Calculated properties

With r²SCAN, we obtain for the (102) surface of AgBe2GaS4 (I-42m) a specific surface energy of 0.46 J m-2.
With r2SCAN+rVV10, we obtain for ordered InSb0.25As0.75 (P-43m, No. 215) a formation energy per atom of -0.30 eV/atom.